First-principles data

Calculations on a Zn atom (bonded to 4 O; to 5 O without the defect; 3.17 Å from the defect) at an O vacancy holding two H (charge 0; as two H on metals; the missing O was bonded to 3 In and 1 Zn; nearest metals In at 2.0 Å, In at 2.5 Å, Zn at 2.5 Å, In at 2.7 Å and In at 2.8 Å) in amorphous In-Ga-Zn-O (In:Ga:Zn = 5:1:3) with DFT-r2SCAN (remark: not checked against measurements; a learned potential made the glass; includes a lasting rearrangement of the glass; with the core hole its sign may differ) yield an initial-state Zn 1s core-level shift (CLS) from the mean Zn binding energy in the defect-free film of -0.12 eV and a defect-induced initial-state shift in the Zn 1s binding energy of the same atom of 0.44 eV.
With r2SCAN on HSE06 geometries, we obtain for the (P(Si) + Va(N)) complex in beta-Si3N4 (charge -3, spin 1/2, on the N site with 3 Si at a mean 1.74 Å, about Cs symmetry, nucleus: P with 2 Si at 2.16 Å, part of the defect and with the most spin) (remark: its atoms moved far from the named sites; the isotropic part lacks core polarization) an isotropic ³¹P hyperfine coupling constant of 1220 MHz and a dipolar ³¹P hyperfine coupling T (A∥ = A_iso + 2T) of 185 MHz.
With r2SCAN ΔSCF on r2SCAN+rVV10 geometries, we obtain for a surface Ru atom (bonded to 9 Ru, and to 2 O of the adsorbate; 0.1 Å above the adsorbate-free surface's top heavy atom) beside the adsorbed product of the step RuO4 → RuO3* + O* on clean Ru(0001) surface (adsorbed at a surface density of 0.99 × 10¹⁴ per cm²) (remark: its lab check passed, but had no case like this; the product may have lower forms) a Ru 3d5/2 core-level binding energy relative to E_F (calibrated against one experimental peak) of 280.00 eV, a ΔBE(Ru 3d5/2) vs. the substrate peak of 0.01 eV, an initial-state Ru 3d5/2 chemical shift referenced to the substrate signal of 0.12 eV and a final-state contribution to the Ru 3d5/2 core-level shift relative to the substrate peak of -0.11 eV.
With r2SCAN+rVV10, we obtain for MeNH2 adsorbed on bare monoclinic ZrO2(-111) (coverage 0.75 per nm², intact) a net atoms-in-molecules (Bader) charge on the adsorbate of 0.07 e and a ΔE_vac on adsorption of -0.56 eV.
With r2SCAN+rVV10, we obtain for Cu2 cluster on H-terminated Si(110) (one H per top Si atom) (without surface reaction) (remark: this method missed its lab check; rests on an intact structure that is metastable against reacting with the surface) an energy of the heaped or upright form less the flat-lying form of 0.36 eV.
With DFT-PBEsol, we obtain for polar orthorhombic Hf0.5Zr0.5O2 (space group Pca2₁) ((001) film, 0% biaxial strain, Hf16Zr16O64 SQS cell, homogeneous polarization switching via the tetragonal phase) (remark: not checked against measurements) an activation barrier for ferroelectric switching of 61.8 meV per formula unit and a switched charge density along c divided by two (P_s) of 54.5 μC/cm2.
With harmonic transition-state theory on optB88-vdW//rev-vdW-DF2, we obtain for the elementary step CO2* → CO* + O* on CO-precovered Mo(110) (10.7 CO/nm²) (supercell area of 1.12 nm²) (remark: the same calculation in rev-vdW-DF2 missed its lab check on clean surfaces' barriers; the saddle is mainly another motion than the bond's breaking) a 200 °C forward rate constant, log10(k/s⁻¹) of 4.9, a 300 °C forward rate constant, log10(k/s⁻¹) of 5.8, a 400 °C forward rate constant, log10(k/s⁻¹) of 6.5 and a log10 of the reverse reaction rate per site in s⁻¹ at unit coverages and 300 °C of 0.3.
Calculations on I in place of one N atom in the top plane of the N-terminated ε-TaN(10-11) surface (optimized geometry has I off its nominal site) with r2SCAN+rVV10 on rescaled rev-vdW-DF2 geometries (remark: the same calculation in rev-vdW-DF2 missed its lab check on pure metals; metastable, as the impurity lies lower away from the site) yield a substitution energy (I taken from gaseous HI minus ½ H2, N returned to gaseous NH3 minus 3/2 H2) of -0.44 eV and an energy change on moving the impurity to this site from an equivalent site 4.8 Å below the surface of -11.57 eV.
Calculations on an O atom (bonded to 1 Ga and 2 Zn; 2.83 Å from the defect) at an O vacancy holding one H (charge +1; as H on metal; the missing O was bonded to 2 In and 2 Zn; nearest metals Zn at 1.9 Å, In at 2.1 Å, In at 2.5 Å, Zn at 3.0 Å and Ga at 3.4 Å) in amorphous In-Ga-Zn oxide (In:Ga:Zn = 1:1:2) with DFT-r2SCAN (remark: not checked against measurements; a learned potential made the glass; without the cell's charged background, about 0.2 eV higher per unit of positive charge; with the core hole its sign may differ) yield an initial-state O 1s core-level shift (CLS) from the mean O binding energy in the defect-free film of -0.48 eV and a defect-induced initial-state shift in the O 1s binding energy of the same atom of 0.10 eV.
Calculations on an m-Hf0.5Zr0.5O2 (010) slab in vacuum (P21/c, 6 cation layers) (Hf planes alternating with Zr planes, H2O coverage: 2 per 27 Å² cell on each face) with r2SCAN+rVV10 (remark: not checked against measurements; sensitive to the arrangement of H; the k-mesh can miss a band edge) yield an EA (bulk band edge, mean of both faces) of 1.74 eV.
With r2SCAN+rVV10, we obtain for a shorted capacitor of polar (Pca21) Hf0.5Zr0.5O2 (001) between TaN(001) electrodes (8 cation planes thick, ordered alloy, rock-salt TaN strained to fit the film, abrupt single-domain model, polarization counted from cubic fluorite, at the interface that the polarization points toward) (remark: not checked against measurements; the electrode is strained by up to 6.9%) an areal density of contacts between oxygen in the film and tantalum in the electrode of 7.6 per nm², a shortest O(film)–Ta(electrode) distance of 2.03 Å, a ⟨d⟩ of O(film)–Ta(electrode) contacts of 2.06 Å, an areal density of contacts between zirconium in the film and nitrogen in the electrode of 3.8 per nm², a shortest Zr(film)–N(electrode) distance of 2.27 Å and a ⟨d⟩ of Zr(film)–N(electrode) contacts of 2.37 Å.
With B2GP-PLYP-D3(BJ)//ωB97X-D3(BJ), we obtain for the gas-phase ion-pair formation e⁻ + Pt(CO)2(PF3) → Pt(CO)2⁺ + PF3⁻ + e⁻ (remark: not checked against measurements) a minimum energy thermochemically required for the reaction at 0 K of 10.60 eV.
Calculations on an O atom (in a molecule with no bond to the surface; bonded to C; one of 6 alike) of intact adsorbed Mo(CO)6 on SiO2 (amorphous, 4.1 surface OH per nm²) (adsorbed at a surface density of 0.69 × 10¹⁴ per cm²) with HSE06 ΔSCF on r2SCAN+rVV10 geometries (remark: not checked against measurements; one small patch, and a learned potential made the glass; the surface is metastable, as it has a lower form) yield a core-level O 1s binding-energy shift (relative to O bonded to C in gaseous hexacarbonylmolybdenum) of -0.60 eV.
Calculations on wurtzite-structure AlN containing 8.33 at.% magnesium and 8.33 at.% hafnium relative to total cations ((0001) film, +2% biaxial strain, one Al40Mg4Hf4N48 SQS, single-domain) with DFT-PBEsol (remark: not checked against measurements) yield a piezoelectric coefficient e33 of 2.58 C/m2, a piezoelectric coefficient e31 of -0.62 C/m2, a piezoelectric coefficient e15 of -0.19 C/m2 and an effective e31 of a clamped film of -1.94 C/m2.
With HSE06 on r2SCAN+rVV10 geometries, we obtain for monoclinic (P21/c) Hf0.5Zr0.5O2 with Ga on 12.5% of the cation sites and compensating vacancies on 3.12% of the O sites (clamped to the polar phase's (111) plane at 0% biaxial strain, in its own lowest orientation, one quasi-random Hf14Zr14Ga4O62 cell) (remark: not checked against measurements; the monoclinic phase is strongly distorted) a calculated bandgap (counting any defect levels) of 5.30 eV.
Calculations on a substitutional chlorine impurity (Cl_O) in amorphous In-Ga-Zn-O of composition In:Ga:Zn = 2:1:2 (on O site, pre-defect bond distances 2.01 Å to Zn and 2.08/2.19/2.24 Å to In, E_C − E_F = 0, w.r.t. ½Cl2 and ½O2) with HISS (remark: a learned potential made the glass; not checked against measurements; one site in one model; the ion has left its site, so it's more like an interstitial near a neutral vacancy) yield a charged-state formation energy (q = -1) of 2.88 eV.
With B2GP-PLYP-D3(BJ)//ωB97X-D3(BJ), we obtain for the gas-phase ion-pair dissociation e⁻ + HCO → CH⁺ + O⁻ + e⁻ (remark: not checked against measurements) a minimum energy thermochemically required for the reaction at 0 K of 17.65 eV.
Calculations on polar Pca2₁ ZrO2 with cation-site fractions of 6.25% Sc and 3.12% Mo (no applied stress, one SQS realization with cell contents Zr29Sc2MoO64) with DFT-PBEsol yield an average low-frequency dielectric constant at constant strain of 27.7, a static dielectric constant along the long a axis at fixed strain of 23.1, a static dielectric tensor component ε_22 at constant strain of 30.2 and an ε_33^S (static, polar axis c) of 29.8.
With r2SCAN + defect scattering theory, we obtain for the Cu(Ti) defect in Al3Ti (space group I4/mmm) (D0_22 structure) (remark: not checked against measurements) a Tr(Δρ_0)/(3c) (c → 0) of 44.0 μΩ cm per at.%, an a-axis residual resistivity per atomic percent in the dilute limit of 39.7 μΩ cm per at.% and a dilute-limit defect resistivity per at.% for current along c of 52.4 μΩ cm per at.%.
With rev-vdW-DF2, we obtain for the surface reaction CH3NH2* → CH3* + NH2* on the Si termination of HfSi(210) indexed with b < c < a a C-N bond length in the transition state (breaking bond) of 1.93 Å, a transition-state imaginary-mode wavenumber with immobile slab atoms, sign dropped of 500 1/cm, a net Bader charge on the adsorbate in the activated complex of -0.43 e and a zero-point energy correction to the forward activation energy of -0.17 eV.
With HSE06-D3//r2SCAN+rVV10, we obtain for HF(ads) on bare β-phase Ga2O3(010) (coverage 0.73 per nm², reacted: split into F (on Ga) and H (on O), 1 F-H bond opened) (remark: not checked against measurements; the surface is metastable, as it has a lower form) an E_ads for reactive adsorption from the gas phase (negative if exothermic) of -2.48 eV.
With DFT-r2SCAN, we obtain for a Ga atom (neighbours O at 1.82, 1.83, 1.88 and 1.88 Å; nearest metal Ga at 3.01 Å; 4.22 Å from the defect) at an O vacancy (charge +1; the missing O was bonded to 2 Ga and 2 Zn; nearest metals Ga at 1.9 Å, Zn at 1.9 Å, Zn at 2.5 Å, Zn at 3.0 Å and Ga at 3.1 Å) in amorphous Ga-Zn mixed oxide with a molar Ga-to-Zn ratio of 1:1 (remark: a learned potential made the glass; this form is never the stable one in HSE06) a site-projected s spin magnetisation (PAW sphere) of 0.005 electrons, a spin-up minus spin-down p occupancy of the atom's PAW sphere of 0.005 electrons and a l = 2 spin population in the atom's PAW augmentation sphere of 0.002 electrons.
With TASK, we obtain for an O vacancy near the interface of amorphous HfO2 on amorphous InGaZn4O7 (4.3 Å into the amorphous HfO2 from interface 1, at a site bonded to 3 Hf) (remark: one site in one model; shallow levels aren't counted; a lower structure may be missing) a thermodynamically stable charge state for all Fermi levels in the gap of amorphous InGaZn4O7 of 2 e.
With RPBE, we obtain for DB_Si (Ge2Si back-bond configuration) near the Si0.75Ge0.25(001)/SiO2/HfO2 interface (Si0.75Ge0.25 at the in-plane lattice constant of Si) (0.6 Å into the Si0.75Ge0.25 from interface 4, the lower (001) face of Si0.75Ge0.25 against SiO2, total charge 0, reaction: Si• + HF → Si-F + H) (remark: one path at one site in one model; the released atom ends up bonded, not free; not checked against measurements) an IS energy referenced to the separated reactants, neutral dangling bond and gas-phase HF of 0.40 eV, an energy of the reaction-path end point relative to the neutral dangling bond and HF at infinite separation of 0.35 eV and an energy of the separated products relative to the separated reactants of 0.96 eV.